First-principles data

Q³ α-cristobalite SiO2(101) surface (4.9 SiOH nm⁻²), band of the bend of OH bonded to Si (mixed with the Si-O stretch of OH bonded to Si; motion of the slab's own bonds; 2 modes per cell) at the reacting site before the step O-H* + SiMe3(OMe) → O-SiMe2(OMe)* + CH4, supercell cross-section 1.6 nm² / DFT-PBEsol (remark: not checked against measurements) / infrared intensity I⊥ (per cell, field perpendicular to the surface plane): 17 km/mol